{"formula": "fluorinated monoclinic HfO2(001), with 7.6 bridging F per nm²", "case": "F atom (bonded to C; one of 3 alike) of intact adsorbed CF4, coverage 0.95 per nm²", "xc": "HSE06 ΔSCF on r2SCAN+rVV10 geometries", "remark": "its lab check passed, but had no case like this; one of several forms of this termination; the surface is metastable, as it has a lower form", "core-level F 1s binding energy (from the vacuum level of the adsorbate-free surface, calibrated to one measured line) [eV]": 695.17}